Simulation summary

| Formula | System | Method | Remark | Result |
|---|---|---|---|---|
| H-passivated Si(001)-2×1 | reaction GeCl2(g) + H* → GeHCl2* (insertion in a surface bond) at a surface Si atom, 2.36 nm² surface cell | transition-state theory on RPBE//r2SCAN+rVV10 | not checked against measurements | log10 of the reaction rate per free site (s⁻¹) from the gas phase at 1 Torr and 400 °C -9.5; log10 of the reaction rate per free site (s⁻¹) from the gas phase at 1 Torr and 600 °C -6.9; log10 of the reaction rate per free site (s⁻¹) from the gas phase at 1 Torr and 800 °C -5.3; log10 of the reaction rate per free site (s⁻¹) from the gas phase at 1 Torr and 1000 °C -4.2 |
| hydroxylated α-quartz SiO2(0001) (9.7 geminal silanols/nm²) | etch step (*O)2SiF2 + H2S(g) → (*O)SiF2(SH) + *OH (H2S breaking the Si-O back bond), 1.44 nm² supercell | transition-state theory on r2SCAN+rVV10 | this method missed its lab check on barriers; a higher saddle may lie on the way | log10 of the reaction rate per free site in s⁻¹ from the gas phase at 1 Torr and 25 °C -24.2; log10 of the reaction rate per free site in s⁻¹ from the gas phase at 1 Torr and 250 °C -13.2; log10 of the reaction rate per free site in s⁻¹ from the gas phase at 1 Torr and 600 °C -7.2; log10(k/s⁻¹) for barrier crossing from the adsorbed state at 25 °C -21.7; log10(k/s⁻¹) for barrier crossing from the adsorbed state at 250 °C -7.6; log10(k/s⁻¹) for barrier crossing from the adsorbed state at 600 °C 0.0 |